First-principles data

HfAuAg (P4/nmm, tetragonal), Ga_Au defect, on 1 of 8 sublattice sites / DFT (PBEsol) / electronic density of states near the Fermi level (within about 0.4 eV): 0.416 states/eV per atom
(110) SrCa5Mg4 surface (P4/mmm, tetragonal), slab thickness = 8.4 Å / r2SCAN meta-GGA / mean distance to the closest neighbouring atom: 3.433 Å / film thickness (nucleus to nucleus): 6.111 Å / shortest interatomic contact: 3.308 Å
Ru3Pt2Ni (Cm) / DFT (PBEsol) / lowest zone-centre optic mode frequency (negative when imaginary): 102.1 cm-1
LuSbI6 (C2, monoclinic), two-dimensional crystal, layer count 2 / HSE06+D3 / theoretical direct band gap: 3.339 eV
CdSiN2 (Pna21), C substituting for N (site 2 of 2), 1 in 16 / r2SCAN+rVV10 / substitutional energy: 3.57 eV
OsAl2 (I4/mmm), (100) surface, 9.5 Å film / DFT (PBEsol) / work function: 4.45 eV
(110) Ti3Zn2Ga surface (P4/mmm, tetragonal), slab thickness = 7.9 Å / r2SCAN+SOC / electronic density of states near the Fermi level (within about 0.2 eV): 1.145 states/eV per atom
InAlSe3 (Cc, monoclinic), Ge_In defect, on 1 of 6 sublattice sites / N12 (remark: doubtful) / net spin magnetic moment per cell: 0.430 μB / maximum site-projected spin moment: 0.068 μB
BaCa6Mg2 (P4/mmm) / r2SCAN+SOC / electronic density of states near the Fermi level (within about 0.4 eV): 1.095 states/eV per atom
(100) MgZn5O6 surface (C2/m, monoclinic), slab thickness = 19.1 Å / HISS / E_vac − E_CBM: 2.65 eV
Mg3BN3 (P63/mmc), As substituting for Mg (4-fold site), 1 in 18 / HSE12s / theoretical widest band gap in the vicinity of the Fermi level: 2.075 eV / theoretical energy gap between occupied and unoccupied states: 0.000 eV / net spin magnetic moment per cell: 1 μB / maximum site-projected spin moment: 0.131 μB
MoSSe (Pnnm, orthorhombic) / HSE06+D3 / volume per atom: 18.9 A^3/atom